Calculated properties

Compound & Space group & System & Functional & Remark & Result \\
\hline
MgO & - & substitutional Bi on the Mg site (Bi$_{\mathrm{Mg}}$), charge +3, no free-carrier scattering, 1e20 defects/cm³ & HSE06 (partly with r²SCAN force constants) + T-matrix and Boltzmann transport & the same calculation in r2SCAN missed its lab check on dopants that give free carriers; the defect's scattering is probably a little low & mean phonon-defect scattering rate at 2 THz (force-constant perturbation only) 0.38 ns⁻¹; mean phonon-defect scattering rate at 3 THz (force-constant perturbation only) 1.9 ns⁻¹; mean phonon-defect scattering rate at 4 THz (force-constant perturbation only) 4.5 ns⁻¹; mean phonon-defect scattering rate at 6 THz (force-constant perturbation only) 25 ns⁻¹; mean phonon-defect scattering rate at 8 THz (force-constant perturbation only) 140 ns⁻¹; mean phonon-defect scattering rate at 12 THz (force-constant perturbation only) 240 ns⁻¹ \\
the reaction Ni(tmeda)Cl2* → NiCl2* + tmeda* on Ni/Si-terminated NiSi(111) precovered with 2.6 H per nm² & - & 1.54 nm² cell, tmeda: tetramethylethylenediamine & harmonic transition-state theory on r²SCAN+rVV10//rev-vdW-DF2 & the same calculation in rev-vdW-DF2 missed its lab check on clean surfaces' barriers; an adsorbed state may be short-lived; the path may rise further; only an estimate, as no saddle converged; may be too fast, as any rise to the separated fragments isn't counted; may be bound too weakly, as this method favours another spin & log10(k$_f$/s⁻¹) at 200 °C 8.7; log10(k$_f$/s⁻¹) at 300 °C 9.3; log10(k$_f$/s⁻¹) at 400 °C 9.8 \\
amorphous In-Ga-Zn oxide (In:Ga:Zn = 5:1:6) & - & In atom (bonded to 5 O at 2.06 to 2.65 Å), defect-free, quenched sample 5 & HSE06 on r²SCAN geometries & such values missed their lab check, which had only other elements; a learned potential made the glass & quadrupole coupling constant C_Q of ¹¹⁵In 306 MHz \\
rhombohedral LaAlO$_3$ & R$\bar{3}$c & substitutional Gd on the Al site (Gd$_{\mathrm{Al}}$) & DD-RSH-CAM & a further charge may be stable & lowest value of q among the stable charge states 0.00 e \\
monoclinic ZrO2 & P21/c & Au on Zr's site, net spin 1 μB at charge 0 and 0 μB at charge -1 & HISS & one charge is never the lowest (negative U); the host also self-traps holes; such barriers missed their lab check, and real ones can be far lower & Marcus barrier for valence-band hole capture by the -1 charge state 0.00 eV \\
Lu$_2$Ni$_2$In & Cmmm & with the a axis shorter than b & RPBE & not checked against measurements & λ$_e$-ph 0.259; transport electron-phonon coupling constant λ$_{tr}$ along a 0.261; λ$_{tr}$ along the b axis 0.243; transport EPC constant λ$_{tr}$ (c axis) 0.294; logarithmic average phonon frequency ω$_{log}$ 11.6 meV \\
IrSi & Pnma & S trapped at a vacancy of Ir, S next to 4 Si and 1 Ir, including the vacancy's formation, S taken from S2 gas, removed Ir referred to the pure element & PBEsol on rescaled r²SCAN geometries & not checked against measurements & E$_{sol}$ (no ZPE) 1.43 eV; zero-point-corrected dissolution energy (zero-point term from r²SCAN) 1.47 eV \\
non-crystalline In-Zn oxide of metal composition In:Zn = 1:2 & - & O atom (bonded to 2 In and 2 Zn; 3.91 Å from the defect) at interstitial H (charge -1; as H on metal; nearest metals Zn at 1.6 Å, Zn at 1.7 Å, Zn at 3.2 Å, Zn at 3.2 Å and Zn at 3.2 Å) & HSE06 on r²SCAN geometries & such values missed their lab check; a learned potential made the glass; usually not the lowest form at this charge & C_Q(¹⁷O) 1.83 MHz \\
vacancy on a Si site near the interface of pseudomorphic Ge on (001) Si & - & 2.1 Å into the Si from interface 1, at a site bonded to 4 Si & HSE06 hybrid DFT & one site in one model; one charge is only metastable; the defect moves or rebonds away from this site; a nearby site is lower; this method missed its lab check & total mass-weighted displacement, -1/-2 9.2 amu^½ Å \\
PdSi & Pnma & off-center Cl on Pd's site & r2SCAN meta-GGA & not checked against measurements; a lower pair with a displaced host atom isn't counted; only metastable, as the same atoms are lower as a pair & relative formation energy of Cl (most stable site = 0) under extreme Pd-rich conditions, at which a native defect forms at no energy cost 2.52 eV; defect formation energy relative to the lowest-energy Cl site, with chemical potentials halfway between their extremes 1.01 eV \\
defective monolayer MoS$_2$ (one top-layer V_S per 16 top S sites) & - & etch step CH3F(g) → CH3 (near the surface, with no covalent bond to it) + F (on 2 Mo) (CH3F breaking its C-F bond), 1.40 nm² cell & rev-vdW-DF2//r²SCAN+rVV10 & not checked against measurements & ΔE$_{ads}$ prior to reaction (< 0 when bound) -0.22 eV; energy change on forming the product from the separated reactants 0.58 eV \\
Ru at the Ir(111)/TiN(001) coincidence interface & - & one solute atom per 1.02 nm², matched at 16:11 surface cells, rotated by 4.3°, TiN strained by 3.6% and 0.3% & RPBE & the same calculation in r2SCAN missed its lab check; an idealized interface, with no sites tried inside the TiN & free-surface minus interface segregation energy per solute atom (Rice-Wang, negative = embrittling), with the solute on the TiN fracture surface 2.96 eV \\